Q: What does PET-OMat-S (machine-learned potential) give for CsFe2Bi2 in I4/mmm?
A: The formation energy is 0.16 eV/atom.

Q: What does GW (G0W0 from r²SCAN) give for X2-scandium monosilicate in C2/c (+0.75% biaxial strain in the (001) plane)?
A: The calculated smallest direct gap is 7.146 eV.